Calculated properties

Task: estimate the transition-state theory on optB88-vdW//r2SCAN+rVV10 result for the reaction N-H* + SiMe3(NMe2) → N-SiMe3* + HNMe2 (SiMe3(NMe2) = (dimethylamino)trimethylsilane) on amorphous Si₃N₄ with surface densities of 4.3 NH₂ and 4.3 NH per nm² (10 Pa gas pressure, 1.16 nm² cell) (remark: r2SCAN+rVV10 missed its lab check on sticking probabilities; its edge-sharing tetrahedra may be unusually reactive; one patch of a glass that a learned potential made; the slab has a lower form).
Answer: Arrhenius activation energy of the reaction from the adsorbed state (250 °C) 1.33 eV, log10 of the rate constant of the reaction from the adsorbed state in s⁻¹ (250 °C) -1.4, log10 of the reverse rate constant in s⁻¹ (250 °C) -3.1 and log10 of the reaction probability per collision (250 °C) -12.1

Task: estimate the transition-state theory on r2SCAN+rVV10 result for the reaction O-H* + AlEt3 → O-AlEt2* + C2H6 (AlEt3 = triethylaluminium) at a full inhibitor layer of (dimethylamino)trimethylsilane (bound by SiMe3(NMe2) + H* → SiC3H9* + C2H7N; 2.8 per nm²) on a-SiO₂ (4.1 OH/nm²) (10 Pa gas pressure, 1.45 nm² cell) (remark: not checked against measurements; one patch of a glass that a learned potential made; the slab has a lower form; with estimated vibrations).
Answer: Arrhenius activation energy of the reaction from the adsorbed state (250 °C) 1.56 eV, log10 of the prefactor of the reaction from the adsorbed state in s⁻¹ (250 °C) 9.9, log10 of the rate constant of the reaction from the adsorbed state in s⁻¹ (250 °C) -5.1, log10 of the reverse rate constant in s⁻¹ (250 °C) -18.6 and log10 of the reaction probability per collision (250 °C) -17.0

Task: estimate the transition-state theory on optB88-vdW//r2SCAN+rVV10 result for the reaction Ru(EtCp)2 → C14H17Ru* + H* (by C-H scission; Ru(EtCp)2 = bis(ethylcyclopentadienyl)ruthenium) on clean Cu(111) surface (10 Pa gas pressure, 0.88 nm² cell) (remark: r2SCAN+rVV10 missed its lab check on sticking probabilities; crowded by its periodic images; with estimated vibrations).
Answer: Arrhenius activation energy of the reaction from the adsorbed state (250 °C) 1.16 eV, log10 of the rate constant of the reaction from the adsorbed state in s⁻¹ (250 °C) 1.2, log10 of the reverse rate constant in s⁻¹ (250 °C) 5.7 and log10 of the reaction probability per collision (250 °C) -4.9

Task: estimate the transition-state theory on HSE06-D3(BJ)//r2SCAN+rVV10 result for the reaction O-H* + EtI → O-C2H5* + HI (EtI = iodoethane) on amorphous Al2O3 with 7.2 OH per nm² (1.11 nm² cell, gas at 10 Pa) (remark: r2SCAN+rVV10 missed its lab check on sticking probabilities; one patch of a glass that a learned potential made; other bonds change too; the slab has a lower form).
Answer: Arrhenius activation energy of the reaction from the adsorbed state (250 °C) 0.81 eV, log10 of the rate constant of the reaction from the adsorbed state in s⁻¹ (250 °C) 4.2, log10 of the reverse rate constant in s⁻¹ (250 °C) 11.2 and log10 of the reaction probability per collision (250 °C) -5.9

Q: What does transition-state theory on r2SCAN+rVV10 give for the reaction HfCp(OMe)3 → C8H13HfO3* + H* (by C-H scission; HfCp(OMe)3 = (cyclopentadienyl)trimethoxohafnium) at a full inhibitor layer of acetylacetone (enol) (bound by Hacac → C5H7O2* + ½ H2; 2.5 per nm²), less one molecule per cell, on clean Ru(0001) surface (10 Pa gas pressure, 1.57 nm² cell) (remark: not checked against measurements; an unconfirmed saddle; other bonds change too; with estimated vibrations)?
A: The Arrhenius activation energy of the reaction from the adsorbed state (250 °C) is 0.50 eV, the log10 of the prefactor of the reaction from the adsorbed state in s⁻¹ (250 °C) is 13.1, the log10 of the rate constant of the reaction from the adsorbed state in s⁻¹ (250 °C) is 8.3, the log10 of the reverse rate constant in s⁻¹ (250 °C) is 9.6 and the log10 of the reaction probability per collision (250 °C) is -2.3.

Task: estimate the transition-state theory on rev-vdW-DF2//r2SCAN+rVV10 result for the reaction HfCp(NMe2)3 → C11H22HfN3* + H* (by C-H scission; HfCp(NMe2)3 = (cyclopentadienyl)tris(dimethylamido)hafnium) at a full inhibitor layer of trimethylamine (bound by NMe3 → C3H8N* + ½ H2; 3.4 per nm²) on clean W(110) surface (10 Pa gas pressure, 1.48 nm² cell) (remark: not checked against measurements; the inhibitors move aside, over an unknown barrier; with estimated vibrations).
Answer: Arrhenius activation energy of the reaction from the adsorbed state (250 °C) 1.53 eV, log10 of the rate constant of the reaction from the adsorbed state in s⁻¹ (250 °C) -6.5 and log10 of the reaction probability per collision (250 °C) -20.7

Q: What does transition-state theory on r2SCAN+rVV10 give for the reaction Ru(EtCp)2 → C14H17Ru* + H* (by C-H scission, on the surface's metal atoms; Ru(EtCp)2 = bis(ethylcyclopentadienyl)ruthenium) at a full inhibitor layer of dichlorodimethylsilane (bound by SiMe2Cl2 → SiC2H6Cl* + Cl*; 1.7 per nm²), less one molecule per cell, on clean (100)-oriented TiN surface (10 Pa gas pressure, 1.78 nm² cell) (remark: not checked against measurements; from a constrained structure, not a true saddle; its electronic state is in doubt; other bonds change too; with estimated vibrations)?
A: The Arrhenius activation energy of the reaction from the adsorbed state (250 °C) is 0.94 eV, the log10 of the prefactor of the reaction from the adsorbed state in s⁻¹ (250 °C) is 13.5, the log10 of the rate constant of the reaction from the adsorbed state in s⁻¹ (250 °C) is 4.4, the log10 of the reverse rate constant in s⁻¹ (250 °C) is 13.0 and the log10 of the reaction probability per collision (250 °C) is -1.7.

Q: What does transition-state theory on optB88-vdW//r2SCAN+rVV10 give for the reaction OH* + pyrrole → NC4H4* + H2O on a-HfO₂ (6.7 OH/nm²) (10 Pa gas pressure, 1.19 nm² cell) (remark: r2SCAN+rVV10 missed its lab check on sticking probabilities; an approximate top, which may be no true saddle; one patch of a glass that a learned potential made)?
A: The Arrhenius activation energy of the reaction from the adsorbed state (250 °C) is 0.54 eV, the log10 of the rate constant of the reaction from the adsorbed state in s⁻¹ (250 °C) is 6.4, the log10 of the reverse rate constant in s⁻¹ (250 °C) is 11.1 and the log10 of the reaction probability per collision (250 °C) is -6.6.